Simulation summary

CaZrNi2As2(01-11) surface (P-3m1), no spin | r2SCAN+rVV10 | work function φ: 3.50 eV
InSb3Se6 (P2_1/m) | HSE06+D3 | calculated E_g^dir: 0.63 eV | calculated electronic band gap E_g with SOC included: 0.59 eV | density: 6.20 g/cm^3 | decomposition energy (negative if stable): 14 meV atom⁻¹
ZnMnO3 (R-3), (0001) surface | r2SCAN+rVV10 | E_surf: 0.88 J/m2
ordered LiTa0.5Nb0.5O3 (R3) | HSE | calculated E_g^dir: 5.16 eV